Calculated properties

r²SCAN on r²SCAN+rVV10 geometries run on uncovered (0001) face of ruthenium, surface Ru atom (bonded to 9 Ru, and to P of the adsorbate; 0.1 Å above the adsorbate-free surface's top heavy atom) beside intact adsorbed PH3, surface coverage 0.99 nm⁻² (remark: at best metastable, as a reacted form is lower) finished: atoms-in-molecules (AIM) charge on Ru in the ground state = -0.11 e, QTAIM charge of Ru in the presence of the core hole, including the hole's charge = -0.40 e
r²SCAN on r²SCAN+rVV10 geometries run on bare RuAl(110), surface Ru atom (bonded to 6 Al and 4 Ru, and to C of the adsorbate; 0.1 Å above the adsorbate-free surface's top heavy atom; one of 2 alike) beside reacted ZnMe2 (split into CH3Zn (on Ru) and CH3 (on Al and Ru)), coverage 1.00 per nm² (remark: other products may be lower) finished: atoms-in-molecules (AIM) charge on Ru in the ground state = -1.53 e, QTAIM charge of Ru in the presence of the core hole, including the hole's charge = -1.40 e